First-principles data

[DFT (r2SCAN)] GaHfF₇ (space group P2₁/c): mass per unit volume = 5.81 g/cc, decomposition energy ΔEd (compound minus competing phases) = 6 meV/atom, crystal binding energy relative to isolated atoms = 5.25 eV atom⁻¹
[r²SCAN+rVV10] Cu₃VS₃ (space group P1): mass per unit volume = 4.93 g/cc, decomposition energy ΔEd (compound minus competing phases) = 132 meV/atom, crystal binding energy relative to isolated atoms = 4.33 eV atom⁻¹, total DOS at the Fermi energy = 0.18 per eV per atom
[DFT (r2SCAN)] Sr3CoNbN4 (space group P-1): mass per unit volume = 4.79 g/cc, decomposition energy ΔEd (compound minus competing phases) = 53 meV/atom, crystal binding energy relative to isolated atoms = 4.97 eV atom⁻¹, total DOS at the Fermi energy = 0.06 per eV per atom
[r²SCAN+U] CuPtO₂ (space group Cmme): mass per unit volume = 10.14 g/cc
[DFT (r2SCAN)] GaAl₄N₅ (space group Pmmm): mass per unit volume = 3.81 g/cc, decomposition energy ΔEd (compound minus competing phases) = 311 meV/atom, crystal binding energy relative to isolated atoms = 5.24 eV atom⁻¹, total DOS at the Fermi energy = 0.06 per eV per atom
[DFT (r2SCAN)] Y2C3 (space group C2/m): mass per unit volume = 5.05 g/cc, crystal binding energy relative to isolated atoms = 6.58 eV atom⁻¹, total DOS at the Fermi energy = 0.288 per eV per atom; vs observed: Y2C3 (Pu2C3 type, I-43d): density = 5.09 g/cm³ (X-ray density; prepared at 70 kbar, 1300 C, X-ray diffraction)
[r²SCAN+rVV10] AlCrO₄F (space group C2/m): mass per unit volume = 2.99 g/cc, decomposition energy ΔEd (compound minus competing phases) = 28 meV/atom, crystal binding energy relative to isolated atoms = 5.31 eV atom⁻¹
[DFT (r2SCAN)] MgSnP₂ (space group P2₁/c): mass per unit volume = 3.11 g/cc, decomposition energy ΔEd (compound minus competing phases) = 107 meV/atom, crystal binding energy relative to isolated atoms = 3.24 eV atom⁻¹
[DFT (r2SCAN)] YVNi (space group P4/nmm): mass per unit volume = 5.95 g/cc, decomposition energy ΔEd (compound minus competing phases) = 139 meV/atom, crystal binding energy relative to isolated atoms = 4.59 eV atom⁻¹, total DOS at the Fermi energy = 0.77 per eV per atom
[r²SCAN+rVV10] Au₂MoS₄ (space group P6₃/mmc): mass per unit volume = 7.70 g/cc, decomposition energy ΔEd (compound minus competing phases) = 280 meV/atom, crystal binding energy relative to isolated atoms = 3.90 eV atom⁻¹, total DOS at the Fermi energy = 0.37 per eV per atom
[r²SCAN+rVV10] Ca₂ScAsS₂ (space group I4/mmm): mass per unit volume = 3.34 g/cc, decomposition energy ΔEd (compound minus competing phases) = 21 meV/atom, crystal binding energy relative to isolated atoms = 5.15 eV atom⁻¹, total DOS at the Fermi energy = 0.04 per eV per atom
[DFT (r2SCAN)] Ta3Fe2Si (space group C2/m): mass per unit volume = 13.07 g/cc, decomposition energy ΔEd (compound minus competing phases) = 16 meV/atom, crystal binding energy relative to isolated atoms = 6.66 eV atom⁻¹, total DOS at the Fermi energy = 0.54 per eV per atom
[r²SCAN+rVV10] NiHf₂GeTe₅ (space group R3m): mass per unit volume = 7.45 g/cc, decomposition energy ΔEd (compound minus competing phases) = 30 meV/atom, crystal binding energy relative to isolated atoms = 4.57 eV atom⁻¹, total DOS at the Fermi energy = 0.09 per eV per atom
[DFT (r2SCAN)] SrMg₂Pt (space group Cmcm): mass per unit volume = 5.52 g/cc, decomposition energy ΔEd (compound minus competing phases) = -20 meV/atom, crystal binding energy relative to isolated atoms = 3.37 eV atom⁻¹, total DOS at the Fermi energy = 0.54 per eV per atom
[DFT (r2SCAN)] ZnNbF₆ (space group P2₁): mass per unit volume = 4.43 g/cc, decomposition energy ΔEd (compound minus competing phases) = 70 meV/atom, crystal binding energy relative to isolated atoms = 4.59 eV atom⁻¹
[DFT (r2SCAN)] MgNb (space group P2₁/m): mass per unit volume = 4.76 g/cc, decomposition energy ΔEd (compound minus competing phases) = 32 meV/atom, crystal binding energy relative to isolated atoms = 4.04 eV atom⁻¹, total DOS at the Fermi energy = 0.84 per eV per atom
[DFT (r2SCAN)] Mn4Co3Ge (space group P-6m2): mass per unit volume = 7.58 g/cc, decomposition energy ΔEd (compound minus competing phases) = 236 meV/atom, crystal binding energy relative to isolated atoms = 3.88 eV atom⁻¹, total DOS at the Fermi energy = 0.49 per eV per atom
[DFT (r2SCAN)] NiAl₃O₆ (space group P1): mass per unit volume = 4.52 g/cc, decomposition energy ΔEd (compound minus competing phases) = 42 meV/atom, crystal binding energy relative to isolated atoms = 5.95 eV atom⁻¹
[r²SCAN+rVV10] Ta₂O₅ (space group I4₁/amd), non-spin-polarized: mass per unit volume = 7.63 g/cc, crystal binding energy relative to isolated atoms = 7.53 eV atom⁻¹; vs observed: Ta2O5 (rhombic): density = 8.2 g/cm³, cohesive energy = 7.1745 eV per atom (0 K)
[r²SCAN+rVV10] HgGaTeSeI (space group Cm): mass per unit volume = 6.32 g/cc, crystal binding energy relative to isolated atoms = 2.50 eV atom⁻¹
[r²SCAN+rVV10] Ni₂Zr(CN₂)N₂ (space group C2/m): mass per unit volume = 5.06 g/cc, decomposition energy ΔEd (compound minus competing phases) = 353 meV/atom, crystal binding energy relative to isolated atoms = 5.58 eV atom⁻¹
[DFT (r2SCAN)] In2AlO4 (space group R-3m): mass per unit volume = 6.27 g/cc, decomposition energy ΔEd (compound minus competing phases) = 51 meV/atom, crystal binding energy relative to isolated atoms = 5.06 eV atom⁻¹, total DOS at the Fermi energy = 0.02 per eV per atom
[r²SCAN+rVV10] SnN₂O₆ (space group P2₁): mass per unit volume = 3.49 g/cc, decomposition energy ΔEd (compound minus competing phases) = 62 meV/atom, crystal binding energy relative to isolated atoms = 4.09 eV atom⁻¹
[DFT (r2SCAN)] Th₂TcFe (space group Amm2): mass per unit volume = 11.11 g/cc, decomposition energy ΔEd (compound minus competing phases) = 174 meV/atom, crystal binding energy relative to isolated atoms = 5.67 eV atom⁻¹, total DOS at the Fermi energy = 0.79 per eV per atom